PBEsol predicts that wurtzite GaN with Li on 2.08% of the cation sites and Hf on 4.17% of the cation sites (stress-free, one quasi-random Ga45Hf2LiN48 cell, single domain) (remark: not checked against measurements) has a piezoelectric constant e33 of 0.88 C/m², a piezoelectric constant e31 of -0.44 C/m², a piezoelectric constant e15 of -0.28 C/m² and a piezoelectric constant e31,f of a clamped film of -0.69 C/m².

detailed balance with unit sticking on r2SCAN+rVV10//rev-vdW-DF2 predicts that SiH₂Br₂* on Si-terminated C54-TiSi₂(111) (remark: the same calculation in rev-vdW-DF2 missed its lab check on binding energies; some starts fell apart, so it may be short-lived) has a log10 of the desorption rate constant in s⁻¹ (200 °C) of 10.6, a log10 of the desorption rate constant in s⁻¹ (300 °C) of 11.6 and a log10 of the desorption rate constant in s⁻¹ (400 °C) of 12.3.

r2SCAN+rVV10 gives Mg and Si co-doped wurtzite Al₀.₆₇Sc₀.₃₃N (4.17% and 4.17% of cation sites, respectively) (zero stress, one Al₂₈Sc₁₆Si₂Mg₂N₄₈ special quasirandom structure (SQS)) a mean Bader charge of Al of 2.49 e, a mean Bader charge of Sc of 1.88 e, a mean Bader charge of Si of 3.12 e, a mean Bader charge of Mg of 1.69 e and a mean Bader charge of N of -2.28 e.

r2SCAN gives the Σ13 (510)[001] symmetric tilt grain boundary in diamond-cubic C (remark: not checked against measurements; a lower structure may exist; the cut leaves faces that lie above the crystal's plain ones) a work of separation of 8.09 J/m².

r2SCAN gives the polar Pca2₁ phase of Hf₀.₅Zr₀.₅O₂ with 6.25 cat.% Ge ((001) film, +1% epitaxial strain, one Hf₁₅Zr₁₅Ge₂O₆₄ SQS supercell) (remark: not checked against measurements) a calculated band gap (counting any defect levels) of 4.5 eV.

r2SCAN gives Cu_W in W (tungsten) [Im3̄m] a relaxation volume (216-site supercell) of -3.1 Å³, a distance from the defect atom to the nearest W atom of 2.75 Å and a Bader charge of the Cu defect atom of -0.22 e.

ωB97X-D3(BJ) predicts that gaseous AlF2Br⁻ (doublet, anion of: bromodifluoroaluminium) has a Al-F distance (center to ligand) of 1.701 Å, a Al-Br distance of 2.388 Å, a Br-Al-F angle of 107 degrees and a F-Al-F angle of 109 degrees.

LDA gives aluminum-doped tetragonal ZrO₂ (space group P42/nmc) with Al on 18.8% of its cation sites and compensating vacancies on 4.69% of its O sites (zero stress, one Zr₂₆Al₆O₆₁ special quasirandom structure (SQS)) (remark: the same calculation in r2SCAN+rVV10 missed its lab check; the polar phase is strongly distorted; the tetragonal cell is distorted, and is tetragonal only on average) an energy relative to the polar Pca21 phase of -89.0 meV per formula unit.

rev-vdW-DF2 predicts that the reaction Cu(hfac)(vtms)* → Cu(hfac)* + vtms* on Al-terminated θ-CuAl2(001) precovered with 5.5 CH3 per nm² (1.83 nm² cell, hfac: hexafluoroacetylacetonate, vtms: vinyltrimethylsilane, SiC5H12) (remark: this method missed its lab check on clean surfaces' barriers; the surface itself rearranges; the layer rearranges into a higher form than its reference, and a lower one may exist; it may split as it lands; the saddle has no imaginary mode on a rigid slab; further bonds break past the saddle) has an activation barrier from the adsorbed reactant of 1.16 eV.

r2SCAN with half a core hole predicts that an O atom (of a hydroxyl; neighbours In at 2.18 Å (which has 5 O), In at 2.25 Å (5 O), In at 2.29 Å (6 O); H at 1.007 Å; 1.01 Å from the defect) at interstitial H (charge +1; as a hydroxyl; nearest metals In at 2.5 Å, In at 2.7 Å, In at 2.7 Å, Ga at 2.8 Å and Ga at 2.9 Å) in amorphous In-Ga-O with In:Ga = 3:1 (remark: such values missed their lab check; a learned potential made the glass; includes a lasting rearrangement of the glass) has a shift of the onset of the O K-edge absorption (relative to the same atom without the defect) of 1.85 eV and a shift of the centroid of the O K-edge absorption (relative to the same atom without the defect) of 2.02 eV.

HSE06 on r2SCAN geometries predicts that an In atom (neighbours O at 2.08, 2.11, 2.14, 2.16 and 2.27 Å; nearest metal Ga at 3.04 Å; 2.88 Å from the defect) at interstitial H (charge 0; as H on metal; nearest metals Zn at 1.7 Å, Zn at 2.0 Å, In at 2.9 Å, In at 3.0 Å and In at 3.2 Å) in amorphous 3:1:1 indium-gallium-zinc oxide (remark: a learned potential made the glass; the structure isn't a minimum in HSE06; this form is never the stable one in HSE06) has a net s spin on the atom (in its PAW sphere) of -0.002 electrons, a net p spin on the atom (in its PAW sphere) of -0.002 electrons and a net d spin on the atom (in its PAW sphere) of 0.000 electrons.

r2SCAN gives interstitial O at the asymmetric 52.2° grain boundary (3 -4 0)/(2 -11 10) (Σ75) in bcc Mo (site ranked 42 of 142 from the most stable by a learned potential, 0.67 solute atoms per nm²) (remark: not checked against measurements) a segregation energy from its most stable site in bulk Mo (negative if bound) of -1.79 eV.